Calculated properties

When NbPtS₄ (space group P3̄m1) is calculated with r2SCAN+D3(BJ), the E_f is -0.86 eV per atom.